Q: What does PBEsol give for lithium-site magnesium in rhombohedral NaLiTaNbO6 in R3 (on 1 of 4 sublattice sites) (remark: doubtful)?
A: The net magnetic moment of the simulation cell (spin only) is 0.246 Bohr magnetons and the max. atomic spin moment ms is 0.044 Bohr magnetons.

Q: What does r2SCAN give for a neutral As-on-In antisite in wurtzite InAs in P63mc (36-atom cell) (remark: doubtful)?
A: The net magnetic moment of the simulation cell (spin only) is 0.249 Bohr magnetons and the max. atomic spin moment ms is 0.027 Bohr magnetons.

Q: What does RPBE give for the neutral nitrogen self-interstitial in tetragonal ordered Ge0.5Si2.5N4 in I-4 (supercell size: 28 atoms)?
A: The net magnetic moment of the simulation cell (spin only) is 1 Bohr magnetons and the max. atomic spin moment ms is 0.352 Bohr magnetons.

Task: estimate the rSCAN result for a neutral aluminum vacancy (site 1 of 2) in rhombohedral ScGaAl2O6 in R3 (supercell size: 40 atoms).
Answer: net magnetic moment of the simulation cell (spin only) 3 Bohr magnetons and max. atomic spin moment ms 0.502 Bohr magnetons

Task: estimate the PBE result for a neutral Cl vacancy in vacancy-ordered double perovskite Cs2SnCl6 in Fm-3m (36-atom cell).
Answer: net magnetic moment of the simulation cell (spin only) 1 Bohr magnetons and max. atomic spin moment ms 0.183 Bohr magnetons

Task: estimate the PBE result for a neutral bromine vacancy in rocksalt lithium bromide (supercell size: 54 atoms).
Answer: net magnetic moment of the simulation cell (spin only) 1 Bohr magnetons and max. atomic spin moment ms 0.012 Bohr magnetons

Q: What does PBEsol give for a neutral interstitial lithium atom in tetragonal ordered Hf0.5Zr0.5O2 in P-4m2 (supercell size: 24 atoms) (remark: doubtful)?
A: The net magnetic moment of the simulation cell (spin only) is 0.293 Bohr magnetons and the max. atomic spin moment ms is 0.044 Bohr magnetons.

Q: What does r2SCAN+rVV10 give for tellurium-site antimony (site 2 of 2) in trigonal InGa3Te2S2 in P3m1 (on 1 of 8 sublattice sites) (remark: doubtful: the moment doesn't fit the electron count, so bands are partly filled on this k-mesh)?
A: The net magnetic moment of the simulation cell (spin only) is 0.556 Bohr magnetons and the max. atomic spin moment ms is 0.120 Bohr magnetons.

Q: What does PBE+D4 give for a neutral interstitial hydrogen atom in NaCl-type barium selenide (supercell size: 32 atoms)?
A: The net magnetic moment of the simulation cell (spin only) is 1 Bohr magnetons and the max. atomic spin moment ms is 0.437 Bohr magnetons.

Task: estimate the HSE06 result for niobium-site hafnium in monoclinic potassium niobium oxide in Pm (+2.25% (001) epitaxial strain, dopant fraction 1/6) (remark: doubtful).
Answer: net magnetic moment of the simulation cell (spin only) 0.496 Bohr magnetons and max. atomic spin moment ms 0.062 Bohr magnetons

Q: What does LDA give for tin-site antimony in tetragonal TiSnO4 in I-4m2 (on 1 of 5 sublattice sites) (remark: doubtful)?
A: The net magnetic moment of the simulation cell (spin only) is 0.360 Bohr magnetons and the max. atomic spin moment ms is 0.065 Bohr magnetons.

Task: estimate the PBE result for aluminum-site mercury in 2H delafossite cuprous aluminate (on 1 of 8 sublattice sites).
Answer: net magnetic moment of the simulation cell (spin only) 1.003 Bohr magnetons and max. atomic spin moment ms 0.127 Bohr magnetons

Task: estimate the r2SCAN+rVV10 result for titanium-site scandium in half-Heusler TiPtSn (on 1 of 8 sublattice sites) (remark: doubtful).
Answer: net magnetic moment of the simulation cell (spin only) 0.418 Bohr magnetons and max. atomic spin moment ms 0.058 Bohr magnetons

Task: estimate the PBEsol result for a neutral silicon vacancy in 2H-silicon carbide (supercell size: 48 atoms).
Answer: net magnetic moment of the simulation cell (spin only) 2 Bohr magnetons and max. atomic spin moment ms 0.247 Bohr magnetons

Task: estimate the PBE result for Fe substituting for Zn (site 2 of 4) in MgZnO2 in Cm (25% Fe) (remark: doubtful: the moment doesn't fit the electron count, so bands are partly filled on this k-mesh).
Answer: net magnetic moment of the simulation cell (spin only) 4.121 Bohr magnetons and max. atomic spin moment ms 3.541 Bohr magnetons

Task: estimate the HSE03 result for a neutral interstitial hydrogen atom in trigonal ordered Ge1.5Si1.5N4 in P31c (supercell size: 28 atoms) (remark: doubtful).
Answer: net magnetic moment of the simulation cell (spin only) 0.490 Bohr magnetons and max. atomic spin moment ms 0.037 Bohr magnetons